According to PBE0-D3(BJ), gaseous [In(SiH3)3]2 has a minimum In-Si distance from the central atom to a ligand of 2.566 Å, a longest indium-silicon distance from centre to ligand of 2.851 Å, an IAO atomic charge at the In center of 0.04 e, a QTAIM atomic charge q(In) at the central atom of 0.33 e and an internuclear distance between the central atoms of 2.958 Å.